Simulation summary

| formula | space group | method | calculated bandgap energy [eV] |
|---|---|---|---|
| Rh7Ir5 | Cmmm | r²SCAN | 0.0 |